First-principles data

## Pb₃S₂Te (P3̄m1), P3m1 order with 33% unlike pairs
PBEsol results
energy difference ΔE with respect to the P3̄m1 arrangement having 33% dissimilar-atom pairs: -0.008 meV atom⁻¹

## MgSr₂Te₃ (P3̄m1), P-3m1 order with 17% unlike pairs
r²SCAN results
energy difference ΔE with respect to the P3̄m1 arrangement having 33% dissimilar-atom pairs: 5.003 meV atom⁻¹

## Ba₃OS₂ (P3̄m1), P-3m1 order with 17% unlike pairs
PBEsol+D3 results
remark: doubtful: it includes the strain energy of another functional's geometry
energy difference ΔE with respect to the P3̄m1 arrangement having 33% dissimilar-atom pairs: -1.128 meV atom⁻¹

## PbBa₂S₃ (P3̄m1), P-3m1 order with 17% unlike pairs
PET-OMat-S (machine-learned potential) results
energy difference ΔE with respect to the P3̄m1 arrangement having 33% dissimilar-atom pairs: 0.562 meV atom⁻¹

## Ti₂CN (P3̄m1), P-3m1 order with 100% unlike pairs
LDA results
remark: doubtful: it includes the strain energy of another functional's geometry
energy difference ΔE with respect to the P3̄m1 arrangement having 33% dissimilar-atom pairs: 14.10 meV atom⁻¹

## SrY2S3 (P-3m1), P-3m1 order with 17% unlike pairs
HSE06 results
remark: doubtful: it includes the strain energy of another functional's geometry
energy difference ΔE with respect to the P3̄m1 arrangement having 33% dissimilar-atom pairs: 3.836 meV atom⁻¹

## Sn₃SeTe₂ (P3m1), P3m1 order with 33% unlike pairs
PBEsol results
energy difference ΔE with respect to the P3̄m1 arrangement having 33% dissimilar-atom pairs: 0.001 meV atom⁻¹

## In₃AsSb₂ (P3̄m1), P3m1 order with 33% unlike pairs
PBEsol+D3(BJ) results
remark: doubtful: it includes the strain energy of another functional's geometry
energy difference ΔE with respect to the P3̄m1 arrangement having 33% dissimilar-atom pairs: 0.616 meV atom⁻¹

## Sn3S2Se4 (P3m1)
SCAN results
remark: doubtful: it includes the strain energy of another functional's geometry
energy difference ΔE with respect to the P3̄m1 arrangement having 33% dissimilar-atom pairs: -0.249 meV atom⁻¹